First-principles data

| Formula | Symmetry | Case | Functional | Remark | Overall reaction energy per atom removed [eV] |
|---|---|---|---|---|---|
| bulk La2O3 | P-3m1 | etch reaction 1/2 La2O3(s) + 3 HCl(g) + NH3(g) → LaCl3(NH3)(g) + 1.5 H2O(g) | rev-vdW-DF2//r2SCAN+rVV10 | only r2SCAN+rVV10 has a lab check's verdict; the last uptake includes an O atom's return to its site | -0.68 |
| bulk solid AgCl | Fm-3m | etch reaction AgCl(s) + THF(g) → AgCl(THF)(g) | ωB97M-V//r2SCAN+rVV10 | only r2SCAN+rVV10 has a lab check's verdict | 1.41 |